Computed values

crystal  space group  case  method  remark  workfunction [eV]
monoclinic La<sub>3</sub>PSe<sub>2</sub>(010) surface  C2/m, No. 12  film thickness 19.1 Å  mBEEF  -  2.52
SnBiSbTe<sub>4</sub>  -  neutral tellurium on the antimony site in a sheet, 28 atoms per supercell  r2SCAN meta-GGA  doubtful  4.79
hexagonal Ru<sub>5</sub>Pt(11-20) surface  P-6m2, No. 187  film thickness 4.1 Å  HSE06 hybrid DFT  -  4.53
hexagonal MnCuGa(11-20) surface  P-6m2, No. 187  film thickness 6.1 Å  BEEF-vdW  -  4.70
tetragonal InSn<sub>3</sub>(100) surface  I4/mmm, No. 139  film thickness 9.3 Å  r2SCAN meta-GGA  doubtful  4.23
NbMo<sub>2</sub>SSe<sub>5</sub>  -  ultrathin sheet  HSE12  -  5.73
hexagonal CoGa<sub>2</sub>Al<sub>6</sub>(10-10) surface  P-62m, No. 189  film thickness 11.8 Å  HSE06 hybrid DFT  -  4.26
monoclinic ordered Hf<sub>0.5</sub>Zr<sub>0.5</sub>VSe<sub>4</sub>  C2/m, No. 12  ultrathin sheet, 2 layers thick  DFT-LDA  -  5.66